First-principles data

Ga2O3 (amorphous), O atom (bonded to 3 Ga; 2.55 Å from the defect) at interstitial H (charge +1; as a hydroxyl; nearest metals Ga at 2.5 Å, Ga at 2.5 Å, Ga at 2.6 Å, Ga at 2.8 Å and Ga at 2.8 Å)
functional: DFT (r2SCAN)
remark: such values missed their lab check; a learned potential made the glass
quadrupole coupling C_Q of ¹⁷O: 5.05 MHz
field-gradient asymmetry η: 0.43

amorphous Ga-Zn-O with Ga:Zn = 5:1, O atom (bonded to 2 Ga and 2 Zn at 1.90 to 2.07 Å), defect-free, quenched sample 6
functional: DFT (r2SCAN)
remark: such values missed their lab check; a learned potential made the glass
quadrupole coupling C_Q of ¹⁷O: 1.44 MHz
field-gradient asymmetry η: 0.71